Calculated properties

Formula	System	Theory	Remark	Bulk-to-free-surface segregation energy of an interstitial solute, bulk NiAl to NiAl fracture surface (negative ⇒ segregation favoured) [eV]
interstitial B at the coincidence interface of NiAl(110) with N-terminated wurtzite AlN(000-1)	one solute atom per 0.93 nm², matched at 8:11 surface cells, rotated by 12.4°, AlN strained by 3.7% and -2.7%	r2SCAN	not checked against measurements; an idealized interface, with no sites tried inside the AlN; the fracture surfaces are metastable; the conductor would break within itself first	-3.16